- Cu₃LaSe₃ (R-3, No. 148): r2SCAN + spin-orbit coupling valence-band spin splitting 0.00 meV, linear-in-k valence-band spin-splitting parameter 0.00 eV Å, conduction-electron spin splitting 0.00 meV, conduction-band spin-splitting constant α 0.00 eV Å
- Ge₃Mn₂RhSc₃ (Amm2, No. 38): r2SCAN mean Bader effective charge QB of Sc 1.55 e, mean Bader effective charge QB of Mn 0.30 e, mean Bader effective charge QB of Rh -1.08 e, mean Bader effective charge QB of Ge -1.39 e
- RbInTe (Cmcm): r2SCAN+rVV10 wavelength at the reflectance minimum 610 nm, reflectance at the dip 19 %
- Be2NpI8 (C2/m): r2SCAN+rVV10 ΔEf -0.8 eV/atom
- BrF₂KPb (Cmcm, No. 63): r2SCAN mean Bader effective charge QB of K 0.87 e, mean Bader effective charge QB of Pb 1.49 e, mean Bader effective charge QB of Br -0.77 e, mean Bader effective charge QB of F -0.79 e
- BrNdO₃Te (P4/nmm, No. 129): r2SCAN+rVV10 conduction-band effective mass parallel to the ab plane 0.16 m₀
- C₁₃H₂₁Cl₂FN₂Pd (P-1, No. 2): r2SCAN+rVV10 N 2p electron count per atom (filled states) 3.1, centre of gravity of the occupied N 2p states with respect to the top of the valence band -5.46 eV, H 1s electron count per atom (filled states) 0.7, centre of gravity of the occupied H 1s states with respect to the top of the valence band -5.97 eV, Pd 4d electron count per atom (filled states) 8.8, centre of gravity of the occupied Pd 4d states with respect to the top of the valence band -1.44 eV
- CeK₃Se₈U₃ (R-3m, No. 166): r2SCAN+rVV10 U 5f electron count per atom (filled states) 3.0, centre of gravity of the occupied U 5f states with respect to the Fermi energy -0.71 eV, Se 4p electron count per atom (filled states) 4.6, centre of gravity of the occupied Se 4p states with respect to the Fermi energy -3.12 eV
- Bi₄La₅Se (Immm, No. 71): r2SCAN+rVV10 PDOS(EF) of lanthanum 5d orbitals per eV per atom of La 0.44, PDOS(EF) of lanthanum 4f orbitals per eV per atom of La 0.068, PDOS(EF) of bismuth 6s orbitals per eV per atom of Bi 0.002, PDOS(EF) of bismuth 6p orbitals per eV per atom of Bi 0.086, PDOS(EF) of selenium 4p orbitals per eV per atom of Se 0.030
- Ag₂La₃Mg₅ (P4/mbm, No. 127): r2SCAN ΔEf -0.2 eV/atom
- MoO₈Sr₄V (C2/m, No. 12): r2SCAN+U conduction-band effective mass 1.40 m₀
- C₄H₉ClN₂ (C2/c, No. 15): r2SCAN+rVV10 average Bader volume per C atom 8.6 Å^3, average Bader volume per H atom 4.7 Å^3, average Bader volume per N atom 16.6 Å^3, average Bader volume per Cl atom 32.3 Å^3
- KO₅PaTi (C2/c, No. 15): r2SCAN cell volume per atom 17 Å³ per atom
- SrRhSn2 (Cmcm): r2SCAN cell volume per atom 26 Å³ per atom
- CaF₆Ti (Fm-3m, No. 225): r2SCAN ΔEf -3.9 eV/atom
- Ga₂Ta₂Zr (P4/mbm, No. 127): r2SCAN ρ × λ (worst axis) 20.9 ×10⁻¹⁶ Ω m²
- AsSb₂TeY₄ (P2/m, No. 10): r2SCAN+rVV10 G 45.3 GPa, modulus of elasticity 112 GPa, lateral contraction ratio ν 0.24, theoretical density 5.93 g cm⁻³, inverse volume compressibility 70.8 GPa, universal anisotropy index A^U 1.0
- AgSi₂Sr₂ (C2/m, No. 12): r2SCAN ΔEf -0.5 eV/atom
- NaPaS₆Sc₂ (R3, No. 146): r2SCAN + spin-orbit coupling valence-band spin splitting 18 meV, linear-in-k valence-band spin-splitting parameter 0.22 eV Å, conduction-electron spin splitting 69 meV
- CaCuSi (P-6m2, No. 187): r2SCAN average Bader volume per Ca atom 14.0 Å^3, average Bader volume per Cu atom 20.5 Å^3, average Bader volume per Si atom 25.5 Å^3
- SrMo2(PO4)3 (P-1): HSE06 calculated band gap 1.5 eV
- NdP₁₂Ru₄ (Im-3, No. 204): r2SCAN EFG asymmetry parameter η at the P site 0.60
- Al₂Ca₅O₁₄Si₃ (C2/c, No. 15): r2SCAN average Bader volume per Ca atom 11.1 Å^3, average Bader volume per Al atom 3.1 Å^3, average Bader volume per Si atom 2.6 Å^3, average Bader volume per O atom 12.9 Å^3
- CPtSc₃ (Pm-3m, No. 221): r2SCAN ε″ (interband, 0.5 eV) 42, ε″ (interband, 0.75 eV) 39, ε″ (interband, 1 eV) 33, ε″ (interband, 1.25 eV) 12, ε″ (interband, 1.5 eV) 13, ε″ (interband, 2 eV) 14